DFT results

At the HSE06 on r2SCAN geometries level, a Zn atom (neighbours O at 1.92, 1.97, 2.03, 2.10 and 2.37 Å; nearest metal Zn at 3.00 Å; 4.25 Å from the defect) at an O vacancy with two H 3.8 and 4.0 Å away (charge +1; as unbonded H and H on metal; the missing O was bonded to 3 Ga; the metals nearest to the vacant site are Ga at 1.7 Å, Ga at 2.1 Å, Ga at 2.5 Å, Ga at 3.0 Å and Ga at 3.4 Å) in amorphous gallium-zinc oxide (5:1 Ga:Zn) (remark: a learned potential made the glass; the isotropic part lacks core polarization; this form is never the stable one in HSE06) shows a zinc-67 isotropic hyperfine constant of 4.7 MHz, a zinc-67 principal hyperfine parameter A of smallest magnitude of 4.2 MHz, an intermediate-magnitude ⁶⁷Zn A-tensor principal component of 4.4 MHz and a principal ⁶⁷Zn HFCC (largest in magnitude) of 5.5 MHz.
According to LAK on r2SCAN geometries, a Zn atom (bonded to 5 O; 3.89 Å from the defect) at interstitial H (charge -1; as H on metal; nearest metals In at 1.9 Å, In at 2.2 Å, In at 2.7 Å, In at 2.8 Å and Ga at 2.9 Å) in amorphous In-Ga-Zn-O (In:Ga:Zn = 3:2:1) (remark: such values missed their lab check; a learned potential made the glass; usually not the lowest form at this charge) has a nuclear quadrupole coupling constant C_Q of ⁶⁷Zn of -22.9 MHz.